Calculated properties

r2SCAN + SOC gives hole carriers in SrInAs (Pnma) (remark: The undoped crystal's own electrons and holes change the coefficient by 10 μV/K or more up to 10²⁰ per cm³ at 300 K, up to 10²⁰ at 600 K and up to 10²⁰ at 900 K, and the second set's often at heavier doping and lower temperature too. Those values, of which some even have their sign reversed, hang on the overlap, and on giving electrons and holes the same relaxation time. r2SCAN can close a real gap. HSE06 gives these bands no gap) a Seebeck coefficient at 600 K (doping 1e+18 per cm³) of -7 μV/K, a Seebeck coefficient at 600 K (doping 1e+19 per cm³) of -6 μV/K, a Seebeck coefficient at 600 K (doping 1e+20 per cm³) of 4 μV/K and a Seebeck coefficient at 600 K (doping 1e+21 per cm³) of 26 μV/K.